With SevenNet-l3i5 (machine-learned potential), we obtain for hexagonal Al3NiMg2 (space group P63/mmc) an elastic stiffness coefficient c44 of 38.20 GPa and a Poisson's ratio from the Hill-averaged bulk and shear moduli of 0.308.
With MS-B86bl, we obtain for a nickel atom occupying a palladium lattice site (Ni_{Pd}) (14-fold site) in tetragonal Pd5YMgP2 (space group P4/mmm) (site fraction 1/20) a DOS within ~0.4 eV of EF of 0.283 states/eV per atom.
With HSE12, we obtain for the (0001) surface of VSn2 (space group P6222) (7.3 Å film) a calculated E_gap of 0.00 eV.
Calculations on rhombohedral LaK2RbBr6 (space group R3) with HSE06 yield a calculated largest spacing between adjacent energy levels near the Fermi level of 5.887 eV and a calculated energy separation between the highest filled and lowest empty states of 5.887 eV.
Calculations on orthorhombic CuCoC8N12 (space group Cmmm) with HSE06 (remark: not the ground state; doubtful: the run may have ended in a false, metastable or unconverged electronic or spin state) yield a magnetization M of 0.05 μB per atom.
Calculations on a sulfur atom occupying a bismuth lattice site (S_{Bi}) in rhombohedral La2AsBi (space group R-3m) (site fraction 1/7) with HSE06 (remark: doubtful: the average over energy may be far from the value at the Fermi level itself, and can even change the other way) yield a DOS within ~0.4 eV of EF of 0.139 states/eV per atom.
Calculations on a neutral missing aluminum atom (v_{Al}) (next to 2 N) in triclinic Al2Ga6N5As3 (space group P1) (32 atoms per supercell) with LDA yield a DOS within ~0.4 eV of EF of 0.104 states/eV per atom.
With PBEsol, we obtain for a neutral arsenic-on-aluminum antisite defect (As_{Al}) (site 1 of 3) in monoclinic Al3Ga4As6Sb (space group Cm) (56-atom supercell, referenced to the pure elements) a defect formation enthalpy ΔHf of 1.90 eV.
With PBEsol, we obtain for hexagonal In3Zn2 (space group P63/mmc) a DOS within ~0.4 eV of EF of 0.370 states/eV per atom.
Calculations on the orthorhombic TaYN2O(010) surface (space group Pmc21) (t_film = 12.2 Å) with vdW-DF3-opt2 yield a valence band maximum below the vacuum level of 5.32 eV.
Calculations on a platinum atom occupying a cobalt lattice site (Pt_{Co}) (next to 8 Si) in tetragonal Co3VSi5 (space group I-4m2) (site fraction 1/12) with r2SCAN yield a DOS within ~0.4 eV of EF of 0.298 states/eV per atom.
Calculations on a neutral ruthenium-on-aluminum antisite defect (Ru_{Al}) in hexagonal Al2RuHf6 (space group P-62m) (27-atom supercell, referenced to the pure elements) with LAK (remark: doubtful: it includes the strain energy of another functional's geometry) yield a defect formation enthalpy ΔHf of 0.70 eV.